| Compound | Space group | Case | Theory | Result |
|---|---|---|---|---|
| trigonal In₂Au₃ | P3̄m1 | - | PBEsol+SOC | D(E) averaged from about 0.2 eV below to about 0.2 eV above E_F 0.281 states/eV per atom |
| tetragonal AuPd₂Pt | P4/mmm | +2% biaxial strain in the (001) plane | GGA-PBEsol | D(E) averaged from about 0.2 eV below to about 0.2 eV above E_F 1.477 states/eV per atom; avg. Fermi velocity v_F 2.706 10⁵ m/s; mean in-plane stress (negative in compression) 2.636 GPa |
| rhombohedral InScTe₂ | R3̄m | - | SG4 | D(E) averaged from about 0.2 eV below to about 0.2 eV above E_F 0.225 states/eV per atom; avg. Fermi velocity v_F 3.416 10⁵ m/s |
| trigonal LiAg₈ | P3̄m1 | - | SG4 | D(E) averaged from about 0.2 eV below to about 0.2 eV above E_F 0.270 states/eV per atom |
| hexagonal SRO | P6₃mc | at 15 GPa | HSE06 hybrid DFT | D(E) averaged from about 0.2 eV below to about 0.2 eV above E_F 0.475 states/eV per atom |
| Ca6Tl2O | Fm-3m | - | HISS | D(E) averaged from about 0.2 eV below to about 0.2 eV above E_F 0.860 states/eV per atom; C11 7.69 GPa; C12 48.89 GPa; C44 36.85 GPa |
| hexagonal Au₂YMg | P6₃/mmc | - | SOGGA11 | D(E) averaged from about 0.2 eV below to about 0.2 eV above E_F 0.641 states/eV per atom |
| orthorhombic GaAl₂P₂As | Immm | at 10 GPa | r2SCAN meta-GGA | D(E) averaged from about 0.2 eV below to about 0.2 eV above E_F 0.367 states/eV per atom |